r²SCAN+rVV10 gives an F atom (bonded to 3 Co of the surface) of the adsorbed product of the step MoF6 → MoF5* + F* on bare Co(0001) surface (coverage 1.19 per nm²) (remark: the product may have lower forms) a shortest adsorbate–surface F–Co distance of 2.00 Å, a F-Co bond length to surface (max) of 2.03 Å and a height above the topmost non-hydrogen atom of the adsorbate-free surface of 1.5 Å.